Simulation summary

Q: What does r2SCAN+rVV10//rev-vdW-DF2 give for the surface reaction RuCl4(ads) + Zn(ads) → RuCl3(ads) + ZnCl(ads) on Ru(0001) bearing 15.7 preadsorbed Zn per nm² (1.02 nm² surface supercell) (remark: the same calculation in rev-vdW-DF2 missed its lab check on clean surfaces' barriers; the path's real top is probably higher; the barrier may be too low, as DFT didn't follow the whole path; only an estimate, as no saddle converged)?
A: The energy barrier measured from the isolated adsorbed reactants is 0.23 eV.

Q: What does HISS give for the Sc-vacancy pair (Sc_Hf–V_O) in monoclinic HfO2 (P21/c) (O site with 4 Hf ligands, mean bond length 2.20 Å, net spin moment 0 μB when the charge is -1 and 1 μB when it is -2) (remark: the pair isn't bound at some charges; from an extrapolated curve; such barriers missed their lab check, and real ones can be far lower)?
A: The non-radiative electron-capture barrier by Marcus theory, starting from charge state -1 is 0.09 eV.

Task: estimate the DD-PBE0 on HSE06 geometries result for Ca on Y's site next to Hf on Y's site in cubic Y2O3 (Ia-3) (charge +1, spin 1/2, on the Y site with 6 O at a mean 2.28 Å and the Y site with 6 O at a mean 2.28 Å, about C1 symmetry, nucleus: O with 4 Y at 2.22 to 2.37 Å, 2.99 Å from the atom with the most spin).
Answer: ¹⁷O A_iso -6.78 MHz, axial component of the ¹⁷O hyperfine tensor, (A∥ − A_iso)/2 -6.68 MHz, quadrupolar coupling constant χ of oxygen-17 1.02 MHz and net spin within the atom's Voronoi cell 0.037 electrons

Q: What does transition-state theory on r2SCAN+rVV10 give for the etch step (*N)2(*NH)Si(CF3) + HF(g) → (*N)2(*NH)SiF + CHF3(g) (HF replacing CF3) on (0001)-oriented β-Si3N4 covered by NH2 and NH species at respective areal densities of 6.0 and 6.0 per nm² (1.50 nm² supercell) (remark: this method missed its lab check on barriers; a higher saddle may lie on the way; a lower path may exist)?
A: The log base 10 of the number of barrier crossings per second per open site from the gas at 250 °C and 1 Torr is -14.2, the log base 10 of the number of barrier crossings per second per open site from the gas at 600 °C and 1 Torr is -6.8, the decadic logarithm of the barrier-crossing rate constant in s⁻¹ from the adsorbed state at 25 °C is -30.6, the decadic logarithm of the barrier-crossing rate constant in s⁻¹ from the adsorbed state at 250 °C is -11.3 and the decadic logarithm of the barrier-crossing rate constant in s⁻¹ from the adsorbed state at 600 °C is -1.0.

Q: What does r2SCAN on r2SCAN+rVV10 geometries give for a Fe atom (in CHFeO2; bonded to 2 O, and to 2 O of the surface) of the adsorbed product of the step O-Fe(C5H5)* + HCOOH → O-Fe(O2CH)* + CpH (earlier: FeCp2 binds at O-H and loses Cp as CpH) on α-cristobalite SiO2(101) with 4.9 single silanols per nm² (coverage 0.61 per nm²) (remark: the product may have lower forms; less sure, as electrons probably drifted into a level that the hole pulls down)?
A: The final-state Bader charge of Fe, including the core-hole charge is 1.57 e, the spin moment on the iron atom in the core-hole final state is 2.87 μ_B and the adsorbate's uptake of Bader electrons in response to core ionisation (overstates the charge transfer) is 0.53.

Q: What does r2SCAN+rVV10 give for an isolated Cr adatom on Pt(100)?
A: The distance to the closest Pt atom at the energetically most favorable site is 2.51 Å, the adatom height at the lowest-energy site, relative to the outermost atom of the clean surface is 1.59 Å, the Bader charge at the most stable site is 0.99 e and the size of the adatom's Hirshfeld spin moment at its lowest-energy binding site is 3.54 μ_B.

Task: estimate the DFT-HSE06 result for interstitial O near the a-SiO2/a-InGaZnO4 interface in structure model 2 (a-InGaZnO4, distance to interface 2 = 4.0 Å, q = +1: bonds to 2 In + 1 Zn, q = -2: bonds to 2 In + 1 Zn) (remark: one site in one model; a metastable level; the defect moves or rebonds away from this site; not converged with the cell's size; its depth differs with its charge; this method missed its lab check).
Answer: ε(-1/-2) − E_VBM, a-InGaZnO4 1.47 eV, separation between the amorphous InGaZnO4 conduction-band edge and the -1/-2 trap level, E_C − E_t 1.15 eV, ε(-1/-2) − E_VBM, a-SiO2 2.20 eV and separation between the amorphous SiO2 conduction-band edge and the -1/-2 trap level, E_C − E_t 5.27 eV

Q: What does PBEsol ΔSCF on r2SCAN+rVV10 geometries give for an O atom (bonded to C, and to Ti of the surface) of intact adsorbed EtCOOH on bare anatase TiO2(101) (coverage 0.86 per nm²) (remark: not checked against measurements)?
A: The O 1s CLS relative to O bonded to C in gas-phase propanoic acid is -0.28 eV.

Task: estimate the B3LYP-D4/C-PCM result for the first transition state in the aqueous cleavage of the Ge-Ge bond of Ge(GeH3)(OH)2-GeH3 (a cluster model of germanium) by HF2⁻ (1 further explicit water, etchant at 1 mol/L, associative path; at this point: Ge-F forms).
Answer: d(Ge–Ge) for the bond to the leaving group 2.442 Å, unsigned wavenumber of the imaginary mode 73 cm^-1, d(Ge–F) of the forming bond 2.791 Å and ∠(forming bond, bond to LG) 81 degrees

Q: What does rev-vdW-DF2//r2SCAN+rVV10 give for the etch reaction LaCl3(s) + H2O(g) → LaCl2(OH)(g) + HCl(g) of LaCl3 in its bulk form (P63/m) (remark: only r2SCAN+rVV10 has a lab check's verdict)?
A: The ΔE_rxn per atom removed (overall reaction) is 3.64 eV.

Task: estimate the harmonic transition-state theory on optB88-vdW//rev-vdW-DF2 result for the splitting of surface-bound SiIN(CH3)2 into surface-bound SiN(CH3)2 and one iodine adatom on the molybdenum/silicon-terminated (110) face of tetragonal MoSi2 (remark: the same calculation in rev-vdW-DF2 missed its lab check on barriers; an adsorbate has partly split; the saddle has no imaginary mode on a rigid slab).
Answer: log10(k_1/s⁻¹), forward step, T = 200 °C 12.7, log10(k_1/s⁻¹), forward step, T = 300 °C 13.0 and log10(k_1/s⁻¹), forward step, T = 400 °C 13.1

Task: estimate the DFT-r2SCAN result for vacancy-mediated migration of Be in intermetallic NiAl (Pm-3m) (substitutional on the Al site, paired with an Al vacancy, chemical potentials limited by the elemental phases or spontaneous vacancy formation, competing compounds neglected) (remark: this method missed its lab check; an upper bound; diffusion in real samples may be far faster).
Answer: Ni-rich activation energy for diffusion via equilibrium vacancies 3.07 eV and Al-rich activation energy for diffusion via equilibrium vacancies 4.12 eV

Task: estimate the r2SCAN + Landauer transport result for Mo occupying Si sites at the (113) twin plane in C54 TiSi2 (solute density 2.79 per nm², axis labels chosen so that a < b < c) (remark: this method missed its lab check on pure metals' clean boundaries; may not be converged).
Answer: added area-specific resistance vs. the undoped boundary 0.13 fΩ m², resistance-area product 1.80 fΩ m², average electron reflection coefficient 51.9 % and area-normalised Landauer conductance, G/A 0.2888 ×10¹⁵ S/m²

Q: What does rev-vdW-DF2 give for (CH3)2NNH2* on N(CH3)2-precovered Mo(110), 4.5 N(CH3)2 nm⁻² (1.12 nm² surface supercell) (remark: this method missed its lab check on clean surfaces; the layer rearranges into a higher form than its reference, and a lower one may exist)?
A: The adsorption energy E_ads (negative = bound) is -0.45 eV and the change in adsorption energy relative to the clean surface (positive = weaker binding) is 1.33 eV.

Task: estimate the RPBE result for a single Al adatom at a B step (with a triangular microfacet), with Ni in every second site of its edge, of Al(111) (remark: the same calculation in r2SCAN+rVV10 missed its lab check on metal adatoms; the adatom is metastable, as it's lower once it enters or rearranges the surface; the clean slab's structure differs between functionals; the added element's arrangement is assumed).
Answer: ΔE_ads at the bottom of the step, from the free atom (negative for exothermic adsorption) -3.117 eV

Q: What does rev-vdW-DF2//r2SCAN+rVV10 give for the removal of one surface atom as CCl4(g) on Cl adsorbed on clean diamond C(100)-2×1 with unbuckled dimers, 7.9 atoms/nm² (surface unit cell of 1.01 nm²) (remark: not checked against measurements; an upper bound; r2SCAN+rVV10's magnetism here may be an artefact)?
A: The removal energy at the easiest site found, with any ligands taken from the surface is 9.98 eV.